First-principles data

O vacancy near the o-HfO2(100)/a-SiO2 interface, 4.4 Å deep in the a-SiO2 layer measured from interface 1, bonded to 2 Si
functional: HSE06
remark: one site in one model; a metastable level; this method missed its lab check; includes rebonding
mass-weighted displacement ΔQ between the charge states (+1/0): 15.5 amu^½ Å

gallium phosphide, Pd_Ga, spin state with total moment 3 μB for defect charge 0 and 2 μB for defect charge -1
functional: r²SCAN
remark: the spin is unsure
mass-weighted displacement ΔQ between the charge states (0/-1): 2.34 amu^½ Å
largest displacement of an atom between the charge states (0/-1): 0.11 Å

4H-silicon carbide, N_C–V_C complex, first defect on the hexagonal (h) and second on the cubic (k) C site, net magnetic moment 1 μB when the charge is +2 and 0 μB when it is +1
functional: r²SCAN
remark: the pair isn't bound at some charges
mass-weighted displacement ΔQ between the charge states (+2/+1): 3.16 amu^½ Å
largest displacement of an atom between the charge states (+2/+1): 0.29 Å

beta-silicon nitride, C_Si–V_N complex, N site surrounded by 3 Si atoms averaging 1.73 Å away, m_tot(q = 0) = 1 μB, m_tot(q = -1) = 0 μB, q = -1 not in its ground-state configuration
functional: HISS
mass-weighted displacement ΔQ between the charge states (0/-1): 1.73 amu^½ Å
largest displacement of an atom between the charge states (0/-1): 0.32 Å